Computed values

CuMg₆MnO₈ (P4/mmm) by r2SCAN+U → bulk modulus 170 GPa
Fe₂IrPt₅ (Pbam) by r2SCAN → mean Bader basin volume (Fe) 9.4 Å³, mean Bader basin volume (Ir) 15.9 Å³, mean Bader basin volume (Pt) 16.3 Å³
Sc2Pd3Sn2 (R3m) by r2SCAN → mean Bader charge (Sc) 1.63 e, mean Bader charge (Pd) -1.05 e, mean Bader charge (Sn) -0.04 e
Mg₅Al (P6̄2m) by r2SCAN → permittivity at 633 nm (ε1) -34, permittivity at 633 nm (ε2) 13
CdTcO₄ (C2/c) by r2SCAN shifted to the HSE06 gap → computed onset above band gap 0.36 eV, onset of direct absorption at 10 per μm 2.41 eV, direct absorption at 589 nm 4.8 per μm, efficiency of an ideal solar cell 0.5 μm thick by direct absorption 17.6 %
NH₄CaCl₃ (Pmc2₁) by r2SCAN → shear modulus 13.5 GPa, Young's modulus 34.7 GPa, Poisson ratio 0.29, density 1.84 g/cm³, hydrostatic bulk modulus 27.4 GPa, universal anisotropy index 0.63
In2Ga2Sn (P4/mbm) by r2SCAN → colour CIELAB (L*) 95, colour CIELAB (a*) 0.00, colour CIELAB (b*) -1, colour CIELAB (C*) 1
ordered Sc₃GeSe₁.₅S₀.₅ (C2/m) by r2SCAN → resistivity times mean free path along worst axis 27.2 ×10⁻¹⁶ Ω m²